## hydrogenated amorphous silicon-carbon alloy (a-SiC:H) with 42 at.% H (model composition Si40C44H60), reaction Si-CH3 + CH3OH → Si-OCH3 + CH4 of one molecule with one Si-CH3 bond, at one 1.86 Å bond picked as typical, with the attacked Si bonded to 4 C, and the leaving C to 3 H and 1 Si at angles of 107°, 113° and 114° to the bond, in the product
r2SCAN+rVV10 results
remark: the glass is a bond-switching model
Si–O distance (attacked atom to the molecule's O): 1.64 angstrom

## hydrogenated amorphous silicon, with 10% H (modelled as H12Si108), reaction Si-H + CH3OH → Si-OCH3 + H2 of one molecule with one Si-H bond, at one 1.5 Å bond picked as typical, with the attacked Si bonded to H at 1.50, Si at 2.33, Si at 2.35 and Si at 2.48 Å, and the leaving H to 1 Si, in the product
r2SCAN+rVV10 results
remark: a learned potential made the glass
Si–O distance (attacked atom to the molecule's O): 1.68 angstrom